Calculated properties

| crystal | symmetry | case | theory | isomeric shift of Sb referred to InSb [mm/s] | quadrupole coupling eQV_zz at the Sb site [mm/s] | electric field gradient (EFG) Vzz at antimony nuclei [×10²¹ V/m²] | Sb-site field-gradient asymmetry parameter |
|---|---|---|---|---|---|---|---|
| AgSbS | Pnma | 121Sb Mössbauer spectrum | r2SCAN+rVV10 | -1.84 | -9.36 | 21.3 | 0.92 |
| Hg₂Sb₂O₇ pyrochlore | - | Sb-121 Mossbauer data | DFT-r2SCAN | 8.81 | 1.17 | -2.66 | 0.00 |
| Na2AgSbCl8 | P2/m | 121Sb Mössbauer spectrum | r2SCAN+rVV10 | 4.10 | -1.74 | 3.98 | 0.02 |
| Sc₄GeCSb | Cmcm | Sb-121 Mossbauer data | DFT-r2SCAN | 1.78 | 3.23 | -7.36 | 0.16 |
| Pb₃SbCl₃ | P2₁/m | Sb-121 Mossbauer data | r2SCAN+rVV10 | 0.36 | 1.63 | -3.71 | 0.76 |
| InSnSb | P63mc | 121Sb Mössbauer spectrum | r2SCAN+rVV10 | -0.97 | -0.50 | 1.13 | 0.00 |
| Pd₇HfSb₂ | I4/mmm | Sb-121 Mossbauer data | DFT-r2SCAN | 1.28 | 2.65 | -6.05 | 0.00 |
| GaSbF₆ | C2/m | Sb-121 Mossbauer data | DFT-r2SCAN | -13.24 | -0.45 | 1.02 | 0.08 |